- LiO3 [Imm2, No. 44]: r2SCAN density 2.33 g/cm3, E_compound − E_competing phases 123 meV/atom, E_coh per atom 3.16 eV/atom
- FeSbO4 [Cmmm]: r2SCAN+U density 6.01 g/cm3, E_compound − E_competing phases -75 meV/atom [experimental value: FeSbO4 (rutile, P42/mnm): density = 6 g/cm³ (powder)]
- AlC4Ti6 [Cmcm, No. 63]: r2SCAN density 4.53 g/cm3, E_compound − E_competing phases 54 meV/atom, E_coh per atom 6.49 eV/atom, DOS(EF) 0.41 per eV per atom
- B2C2Y [I4/mcm, No. 140]: r2SCAN density 4.37 g/cm3, E_coh per atom 6.87 eV/atom, DOS(EF) 0.152 per eV per atom
- InZr4N3 [P63/mmc]: r2SCAN density 7.36 g/cm3, E_compound − E_competing phases -3 meV/atom, E_coh per atom 6.53 eV/atom, DOS(EF) 0.25 per eV per atom
- Ba15O14 [Fmmm, No. 69]: optB86b-vdW density 5.99 g/cm3, E_compound − E_competing phases 17 meV/atom, DOS(EF) 0.16 per eV per atom
- BiO6PbYZr [P4bm, No. 100]: r2SCAN+rVV10 density 7.69 g/cm3, E_compound − E_competing phases 85 meV/atom, E_coh per atom 5.93 eV/atom
- Cu2O7V2 [Pnma, No. 62]: r2SCAN+U density 3.61 g/cm3, E_compound − E_competing phases 24 meV/atom [experimental value: Cu2O7V2 (β (ziesite), C2/c): density = 3.86 g/cm³ (measured specific gravity, synthetic)]